PET-OMat-S (machine-learned potential) predicts that the (100) surface of Zn4O3S in I-42m (11.9 Å film) has a surface energy of 1.42 J/m².
PET-OMat-S (machine-learned potential) gives triclinic Sn2PbSi3C4Ge2 in P1, No. 1 (remark: doubtful: the cell and its end members may not have kept one structure) an energy of mixing from Sn3Si3C4Ge2 and Pb3Si3C4Ge2 in the Cm structure of 36.28 meV/atom.
r2SCAN predicts that orthorhombic HfSb3 in Cmcm, No. 63 has a formation energy of -0.29 eV per atom.
r²SCAN+D4 gives the neutral H_{i} defect in trigonal Zn3SSe2 in P3m1, No. 156 (36-atom cell, chemical potentials of the pure elements) a formation energy of 2.45 eV.
r²SCAN+rVV10 predicts that the Te_{V} defect in alpha-Cu3V2O8 in P-1, No. 2 (sublattice concentration 1/4) has a substitution energy of 6.44 eV.
HLE17 gives trigonal SrRuFeO6 in P312, No. 149 (remark: doubtful) a mean electron effective mass of 5.67 electron masses.
r²SCAN+SOC gives Ta2Mo in C2/m a density of states within about 0.2 eV of the Fermi level of 0.806 states/eV per atom.
r²SCAN-L gives the neutral V_{Mo} defect (site 4 of 4) in rhombohedral Mo2S3Se in R3m, No. 160 (36-atom cell, chemical potentials of the pure elements) (remark: doubtful: it includes the strain energy of another functional's geometry) a formation energy of 5.45 eV.